DFT results

Q: What does PBEsol (partly with r²SCAN force constants) + T-matrix and Boltzmann transport give for Nb on Si's site in β-Si3N4 [P63/m] (charge +1, no free-carrier scattering, 1e20 defects/cm³) (remark: the same calculation in r2SCAN missed its lab check on dopants that give free carriers; the defect's scattering is probably a little low; this method makes the pure crystal's conductivity far too high)?
A: The average phonon-defect scattering rate at 2 THz due to force-constant changes only is 1.2 ns⁻¹, the average phonon-defect scattering rate at 3 THz due to force-constant changes only is 11 ns⁻¹, the average phonon-defect scattering rate at 4 THz due to force-constant changes only is 18 ns⁻¹, the average phonon-defect scattering rate at 6 THz due to force-constant changes only is 100 ns⁻¹, the average phonon-defect scattering rate at 8 THz due to force-constant changes only is 90 ns⁻¹ and the average phonon-defect scattering rate at 12 THz due to force-constant changes only is 63 ns⁻¹.

Task: estimate the r²SCAN+rVV10 result for the reaction BH2* → BH* + H* (decomposition of an adsorbed fragment; the group's H moves to a surface C atom that is bonded to its site) at two bonded surface atoms (Si-BH2 and bare C) on 4H-polytype SiC(11$\bar{2}$0) otherwise covered by H (1.07 nm² cell) (remark: other bonds change too; the surface rearranged as it relaxed).
Answer: bond distance of the new H-C bond in the product state 1.10 angstrom

Task: estimate the GGA-PBEsol result for transgranular (lattice) diffusion of Mn in fcc Cu (remark: the same calculation in r2SCAN missed its lab check).
Answer: Q (formation + migration) 2.03 eV

Q: What does r²SCAN give for a Mo-on-Sc substitution in ScAl$_{7}$N$_{8}$ [Cm] (an ordered alloy) (remark: the spin is unsure)?
A: The no. of unpaired electrons for defect charge +3 is 0.0, the no. of unpaired electrons for defect charge +2 is 1, the no. of unpaired electrons for defect charge +1 is 2, the no. of unpaired electrons for defect charge -1 is 0.0, the no. of unpaired electrons for defect charge -2 is 5 and the Mo local moment for q = +2 (PAW sphere) is 0.79 μB.

Q: What does PBEsol ΔSCF on r²SCAN+rVV10 geometries give for a surface Mo atom (bonded to 10 Mo, and to B and Cl of the adsorbate; 0.1 Å above the adsorbate-free surface's top heavy atom; one of 2 alike) beside reacted BCl3 (split into BCl (on Mo) and 2 × Cl (on Mo)) on clean Mo(110) (coverage 0.89 per nm²) (remark: its lab check passed, but had no case like this; other products may be lower)?
A: The Mo 3d5/2 binding energy (referenced to the Fermi level, calibrated to one measured line) is 227.72 eV and the Mo 3d5/2 CLS relative to the substrate component is -0.18 eV.

Q: What does HSE06 on r²SCAN geometries (VASP) give for interstitial Ni at the coherent twin boundary on (111) in Si [Fd-3m] (charge 0, relative to its lowest site in the bulk) (remark: not checked against measurements)?
A: The E$_{site}$ at d = 0.0 Å from the fault center (next to 2 Si) is -0.271 eV.

Q: What does LAK on r²SCAN geometries give for a Zn atom (bonded to 4 O; 3.48 Å from the defect) at an O vacancy (charge 0; the missing O was bonded to 3 In and 1 Ga; nearest metals In at 2.0 Å, Ga at 2.0 Å, In at 2.2 Å, In at 2.5 Å and Zn at 3.5 Å) in low-density amorphous InGaZnO$_{4}$ (4.75 g/cm³) (remark: such values missed their lab check; a learned potential made the glass)?
A: The ⁶⁷Zn quadrupolar coupling constant C_Q is -16.6 MHz.

Q: What does ωB97M-V//ωB97X-D3(BJ) give for H⁻ formation from gas-phase Ru(O)H$_{2}$⁻ by neutral loss of Ru(O)H (remark: not checked against measurements)?
A: The reaction energy for dissociation at 0 K is 3.74 eV.

Task: estimate the r²SCAN+rVV10 result for a freestanding (101)-oriented tetragonal HfO$_{2}$ (P42/nmc) thin film with a thickness of 5 cation layers (indexed on a 3.6 × 3.6 × 5.2 Å cell, with 1 NH3 taken up on each face per 45 Å² cell) (remark: the same calculation in HSE06 missed its lab check; it may have no barrier to the lower form; sensitive to the arrangement of H; only metastable; the k-mesh can miss a band edge).
Answer: bulk-referenced ionization potential (average of the two surfaces) 6.29 eV

Task: estimate the r²SCAN-D4//ωB97X-D3(BJ) result for gaseous CuF(OH) (name: fluoro(hydroxo)copper) (remark: not checked against measurements; a ground state's spin is unsure).
Answer: adiabatic ionization potential 11.14 eV

Q: What does r²SCAN ΔSCF give for a Si–vacancy defect pair (Si$_{Al}$–v$_{N}$) in wurtzite aluminum nitride [P6$_{3}$mc] (charge 0, atom: Al with 3 N at 1.89 to 1.93 Å, 1.8 Å from the defect) (remark: such values missed their lab check, which had only other elements)?
A: The Al 2p XPS chemical shift relative to the defect-free host is -0.37 eV, the Al 2p initial-state CLS vs. defect-free bulk is 0.26 eV and the final-state contribution to the Al 2p core-level shift relative to the perfect crystal is -0.63 eV.

Task: estimate the r²SCAN+rVV10 result for a free-standing (110) film of 3 cation layers cut from zinc blende (F-43m) ZnO (indexed on a 4.5 × 4.5 × 4.5 Å cell, bare) (remark: not checked against measurements).
Answer: effective CN in cation plane 1, numbered from the surface inward and averaged over both faces 2.9 and effective CN in cation plane 2, numbered from the surface inward and averaged over both faces 4.0

Q: What does RPBE//r²SCAN+rVV10 give for the reaction Sn* + 4 F* + 4 SiCl4(g) → Sn vacancy + SnCl4(g) + 4 SiFCl3(g) at a top Sn atom (originally bonded to 6 F) on SnF4(001) (1.65 nm² cell) (remark: r2SCAN+rVV10 missed its lab check on which materials etch)?
A: The overall reaction energy, normalised to the number of atoms removed is -1.74 eV.

Task: estimate the HSE06 on r²SCAN+rVV10 geometries result for an isolated slab with 6 metal-atom layers built from bulk P21/c ZrO$_{2}$ in the (010) orientation (with 1 × (O replaced by 2 Cl) on each face per 27 Å² cell) (remark: not checked against measurements; the k-mesh can miss a band edge).
Answer: χ (bulk CBM, two-surface average) 4.09 eV

Task: estimate the HSE06 (partly with r²SCAN force constants) + T-matrix and Boltzmann transport result for substitutional Pd in carbon [Fd$\bar{3}$m] (charge +2, no free-carrier scattering, 1e20 defects/cm³) (remark: the same calculation in r2SCAN missed its lab check on dopants that give free carriers; from a small supercell, whose images affect the defect strongly).
Answer: mean defect scattering rate of 4 THz phonons 12 ns⁻¹, mean defect scattering rate of 6 THz phonons 870 ns⁻¹, mean defect scattering rate of 8 THz phonons 49 ns⁻¹, mean defect scattering rate of 12 THz phonons 38 ns⁻¹, mean defect scattering rate of 16 THz phonons 88 ns⁻¹ and mean defect scattering rate of 24 THz phonons 120 ns⁻¹

Q: What does ωB97M(2)//PBE0-D3(BJ) give for the gas-phase reaction TiHCl3 → TiCl3 + H (remark: not checked against measurements)?
A: The bond dissociation enthalpy, ΔH_298 is 212.9 kJ mol⁻¹.

Task: estimate the r²SCAN result for an In atom (bonded to 6 O; 3.01 Å from the defect) at interstitial H (charge -1; as H on metal; nearest metals In at 1.8 Å, In at 2.0 Å, In at 2.8 Å, In at 3.0 Å and In at 3.4 Å) in amorphous In-Ga-Zn-O (In:Ga:Zn = 3:1:2) (remark: such values missed their lab check, which had only other elements; a learned potential made the glass; usually not the lowest form at this charge; includes a lasting rearrangement of the glass).
Answer: ¹¹⁵In nuclear quadrupole coupling constant (C_Q) 172 MHz and quadrupolar asymmetry 0.44

Q: What does PBE0-D3(BJ) on r²SCAN+rVV10 geometries give for the reaction Si-C + HF → Si-F + H-C of one molecule with one Si-C bond in amorphous SiBCN with 8% H (modelled as Si28B24N54C8H10) (at one 1.98 Å bond picked for a low transition state, with the attacked Si bonded to 3 N and 1 C, and the leaving C to 1 B and 3 Si at angles of 97°, 102° and 136° to the bond) (remark: the glass is a bond-switching model; this glass's gap and easiest reactions may be those of defects; the molecule splits at another bond first)?
A: The calculated zone-center band gap of the reacted supercell is 3.84 eV.

Task: estimate the r²SCAN result for N on O's site in amorphous In-Ga oxide (In:Ga = 1:1) (charge +1, as N bonded to an O, with O bonded to In at 2.12 Å, In at 2.24 Å, and N bonded to Ga at 1.95 Å, Ga at 1.95 Å, In at 2.25 Å) (remark: a learned potential made the glass).
Answer: d_O-N 1.488 angstrom, highest local vibrational mode frequency of the defect (harmonic, frozen host) 859 1/cm, Bader charge q$_{Bader}$ of that O -0.88 e and Bader charge q$_{Bader}$ of that N -0.91 e

Q: What does DD-RSH-CAM give for a H-on-Ge substitution in zinc blende GeSi?
A: The emission FWHM at 300 K for electron capture in charge state 0 is 0.29 eV.

Task: estimate the r²SCAN+rVV10 result for one N2 molecule in hydrogen-free silicon oxycarbide glass with 9 atomic percent carbon (simulated as Si$_{42}$C$_{10}$O$_{64}$) (at one cell's lowest site, centred 3.22 Å from the nearest atom of the undisturbed glass, closest contact N to O 3.04 Å, at rest) (remark: the glass is a bond-switching model; for the intact gas, which may also react with the glass).
Answer: highest harmonic eigenfrequency of the guest with the glass immobilised 2500 1/cm, guest harm. vib. freq. (2nd highest, glass fixed) 120 1/cm, 3rd highest harmonic frequency from the guest-only partial Hessian 60 1/cm, 4th highest harmonic eigenfrequency of the guest with the glass immobilised 50 1/cm and 5th highest harmonic eigenfrequency of the guest with the glass immobilised 40 1/cm

Q: What does RPBE//rev-vdW-DF2 give for HCOO adsorbed on Rh(111) precovered with 1.9 (Cp) per nm² (1.57 nm² cell) (remark: the same calculation in rev-vdW-DF2 missed its lab check on clean surfaces; the clean surface's cell may differ in width)?
A: The change in adsorption energy relative to the clean surface (positive = weaker binding) is -0.02 eV.

Q: What does r²SCAN give for an extra Cu atom in amorphous SiO2 with one OH group to six Si (mean over cells' lowest sites) (remark: not checked against measurements; the glass is a bond-switching model)?
A: The (2+/+) CTL above the VBM is 0.52 eV and the (+/-) CTL above the VBM is 4.00 eV.

Task: estimate the RPBE//rev-vdW-DF2 result for Ru(CH3NC(CH3)NCH2) adsorbed on Ru(0001) (remark: the same calculation in rev-vdW-DF2 missed its lab check).
Answer: formation energy (reference phases: Ru(s), CH$_{4}$(g), NH$_{3}$(g), H$_{2}$(g)) 6.29 eV